formula  symmetry  system  functional  remark  result
Mg<sub>3</sub>YSc<sub>3</sub>  P6<sub>3</sub>/m  -  PBEsol  -  density of electronic states g(E) within roughly 0.4 eV on either side of the Fermi level 1.415 states/eV per atom; G<sub>H</sub> 14.84 GPa; modulus of elasticity (Hill average) 40.23 GPa; elastic stiffness constant C<sub>11</sub> 63.64 GPa; elastic stiffness constant C<sub>12</sub> 45.83 GPa; elastic stiffness constant C<sub>13</sub> 26.02 GPa
MoPt4Ni3  C2/m  Au substituting for Ni (next to 4 Mo and 8 Pt), 1 in 12  PBEsol  doubtful: it relaxed to a cell whose proportions differ from the given one's by over 8%  density of electronic states g(E) within roughly 0.4 eV on either side of the Fermi level 1.370 states/eV per atom; spin polarisation in the vicinity of the Fermi level -9.99 %; net spin magnetic moment per cell 2.718 μB; maximum local spin moment 0.291 μB